DFT results

HgRb2O2 [I4/mmm, No. 139] was studied in r2SCAN, where its bulk modulus equals 29 GPa.
Within r²SCAN+U, Ti_{i} in V2MnSrNa2O8 [P2_1/c, No. 14] (remark: with one V atom pushed out of its site) is found to have a lattice volume expansion due to a single titanium interstitial of 19.7 Å3.
InPt8Ac3 [R3m, No. 160] was studied in r2SCAN, where its bulk modulus equals 125 GPa.
Within r2SCAN, a neutral Cu vacancy in CaCuP [P63/mmc] is found to have a net magnetic moment of the vacancy supercell relative to the pristine supercell of 0.00 μB.
Interstitial C in IrN2 [P21/c] was studied in r2SCAN, where its lattice volume expansion due to a single carbon interstitial equals 11.3 Å3 and its change in the cell's net magnetic moment due to a single carbon interstitial equals 0.00 μB.
Within r²SCAN+rVV10, the (101) surface plane of Tm2BaTe4 [Pnma, No. 62] is found to have a surface energy γ of 0.73 J/m^2.
Within r²SCAN+rVV10, the (211) surface of BaPtBi [Pnma] is found to have a surface energy γ of 0.66 J/m^2.
The (01-12) surface plane of RhTi9Sc8B36 [R-3m, No. 166] was studied in PBEsol, where its surface energy γ equals 2.98 J/m^2.
Within r2SCAN, V_{N}^{×} in Sc5YN6 [C2/m, No. 12] is found to have a net magnetic moment of the vacancy supercell relative to the pristine supercell of 0.00 μB.
Within r²SCAN+U, Ti2HfO6 [C2/m, No. 12] is found to have a theoretical density of 5.93 g cm⁻³ and a decomposition energy ΔEd (compound minus competing phases) of 64 meV atom⁻¹.
Within r²SCAN+rVV10, LaKTe2 [R-3m, No. 166] is found to have a shear modulus of elasticity of 17 GPa and a Young modulus of 43 GPa.
Within r2SCAN, interstitial C in Pd4Ge [P-1] is found to have a C binding energy (one added atom) of -2.08 eV, a lattice volume expansion due to a single carbon interstitial of 12.2 Å3 and a change in the cell's net magnetic moment due to a single carbon interstitial of 0.00 μB.